Calculated properties

Ti4MnIr, thin film exposing the (110) face, about 8 Å thick, with Co for the outermost Ir by DFT (PBEsol) -> work function φ 4.2 eV
tetragonal Ta2Si in I4/mcm, cobalt-on-tantalum substitution (Co(Ta)), 1 in 16 by r2SCAN meta-GGA -> unit-cell parameter a 6.132 Å, lattice parameter c 5.025 Å, mean dopant–neighbour distance over the 15 closest atoms 2.983 Å, change in average atomic volume -1.647 %
hexagonal Ti5Ge3N in P63/mcm, neutral nitrogen antisite on the germanium site (N(Ge)), 36-atom cell by SG4 -> density of states within about 0.4 eV of the Fermi energy 0.619 states/eV per atom
monoclinic ordered Rb0.2Na0.8I in C2/m, (010) surface, 4.6 Å film by r2SCAN meta-GGA -> calculated band gap Eg 4.3 eV
CuMn2GeO6 in R3 by PET-OMat-S (machine-learned potential) -> volume per atom 10 Å³ per atom
monoclinic Cd2ZnWO6 in P21/c, mercury-on-zinc substitution (Hg(Zn)), 1 in 4 by HSE06 hybrid DFT -> calculated largest energy gap near the Fermi level 3.137 eV, calculated energy separation between the highest filled and lowest empty states 3.137 eV
hexagonal ordered Ge1.5Si1.5N4 in P-6, carbon-on-germanium substitution (C(Ge)), 1 in 6 by M05 -> calculated largest energy gap near the Fermi level 5.049 eV, calculated energy separation between the highest filled and lowest empty states 5.049 eV
monoclinic SnGe11 in C2, indium-on-germanium substitution (In(Ge)) (site 4 of 6), 1 in 22 by r²SCAN+SOC (remark: doubtful: it includes the strain energy of another functional's geometry) -> substitution energy 0.5 eV
Ba2CuO3 in Immm by HSE06 hybrid DFT -> density of states within about 0.4 eV of the Fermi energy 0.089 states/eV per atom
orthorhombic LaGe5 in Immm, neutral missing lanthanum atom (v(La)), 24-atom cell by r2SCAN meta-GGA -> density of states within about 0.4 eV of the Fermi energy 0.419 states/eV per atom
trigonal Ga5Al3TeSe7 in P3m1 by DD-RSH-CAM -> calculated largest energy gap near the Fermi level 1.429 eV, calculated energy separation between the highest filled and lowest empty states 1.429 eV
hexagonal KSrBi in P63/mmc by r2SCAN meta-GGA -> volume per atom 37 Å³ per atom
orthorhombic Rb2CuBr3 in Pnma, neutral copper self-interstitial (Cu(i)), 48-atom cell, from the pure elements by r2SCAN meta-GGA -> defect formation enthalpy ΔHf 3.2 eV
tetragonal U2Ir2In in P4/mbm, (100) surface, 7.6 Å film by r2SCAN meta-GGA (remark: doubtful) -> work function φ 3.2 eV
monoclinic Sc6AsS5 in C2/m, titanium-on-scandium substitution (Ti(Sc)) (site 2 of 2), 4.17% Ti by r2SCAN meta-GGA -> unit-cell parameter a 6.432 Å, b-axis length 11.13 Å, lattice parameter c 6.424 Å, mean dopant–neighbour distance over the 6 closest atoms 2.591 Å, change in average atomic volume -0.515 %
hexagonal GdCuGe in P63/mmc by r2SCAN meta-GGA -> second-order elastic constant C13 64.39 GPa, second-order elastic constant C33 103.2 GPa, second-order elastic constant C44 57.51 GPa, largest local magnetic moment (spin contribution) 7.106 μ_B, Voigt-Reuss-Hill Poisson ratio ν_VRH 0.249, aggregate compressional wave velocity VP 4.493 km/s
trigonal Fe5Rh in P-3m1, neutral missing iron atom (v(Fe)) (site 3 of 3), 36-atom cell, Fe-rich by PET-OMat-S (machine-learned potential) -> defect formation enthalpy ΔHf 1.9 eV
tetragonal In6GaAs7 in I-4m2, lead-on-indium substitution (Pb(In)) (site 1 of 3), 1 in 12 by DFT (PBEsol) -> substitution energy 1.2 eV
monoclinic ordered AlP0.8Sb0.2 in Cm by DFT (PBEsol) -> wavenumber of the lowest-lying optical phonon at the Brillouin zone centre (negative if imaginary) 66.49 cm^-1
orthorhombic SiO2 in Ibam, zinc-on-silicon substitution (Zn(Si)) (site 2 of 2), 1 in 12 by CAM-B3LYP (remark: doubtful) -> calculated largest energy gap near the Fermi level 4.844 eV; vs observed: undoped SiO2 (amorphous, fused silica): band gap 9.0 eV (298 K)
monoclinic Al4PAsBiSb in Pm by PBEsol0 -> calculated band gap Eg 1.3 eV
monoclinic Al8PAs5Sb2 in Pm, neutral aluminum self-interstitial (Al(i)), 48-atom cell by MS-B86bl -> calculated largest energy gap near the Fermi level 0.673 eV, calculated energy separation between the highest filled and lowest empty states 0.000 eV
rhombohedral Fe2O3 in R-3c, titanium-on-iron substitution (Ti(Fe)), 1 in 16 by DFT (PBEsol) (remark: doubtful: the cells may be in different spin or electronic states, so their differences needn't come from the stated change) -> density of states within about 0.4 eV of the Fermi energy 0.704 states/eV per atom
SrIr2Si2 in P4/nmm, (100) surface, 6.2 Å film by HSE06 hybrid DFT -> density of states within about 0.2 eV of the Fermi energy 0.331 states/eV per atom
Pu2O2S in P-3m1 by HSE06 hybrid DFT -> largest local magnetic moment (spin contribution) 4.932 μ_B
orthorhombic Ni5Ru3Si12 in C222 by r2SCAN meta-GGA -> volume per atom 13 Å³ per atom
cinnabar (HgS) in P3221 by r²SCANh -> calculated largest energy gap near the Fermi level 2.241 eV, calculated energy separation between the highest filled and lowest empty states 2.241 eV; vs observed: band gap 2.0 eV (red form)
alpha-As2Te3 in C2/m, molybdenum-on-arsenic substitution (Mo(As)) (6-fold site), 8.33% Mo by DFT-LDA -> calculated energy separation between the highest filled and lowest empty states 0.066 eV
RuRhAl12 in Amm2 by r2SCAN meta-GGA -> density of states within about 0.4 eV of the Fermi energy 0.291 states/eV per atom
cubic Ti6Ru7Al16 in Fm-3m, neutral missing ruthenium atom (v(Ru)) (site 2 of 2), 29-atom cell, from the pure elements by rev-vdW-DF2 (remark: doubtful: it includes the strain energy of another functional's geometry) -> defect formation enthalpy ΔHf 1.7 eV
Sb2Se2Te in R3m, I substituting for Se (6-fold site), 1 in 14 by r²SCAN+D3(BJ) -> substitution energy 0.7 eV
Mg2Zn3Al2, (010) film, about 10 Å thick (on the ordered crystal's own axes), with Ag for the outermost Mg by HSE06 hybrid DFT -> calculated band gap Eg 0.0 eV